crystal	method	nearest surface Ir distance from adsorbate C [Å]	intramolecular C–H bond length of the adsorbed species [Å]
CH on Ir(100)	rev-vdW-DF2	2.15	1.10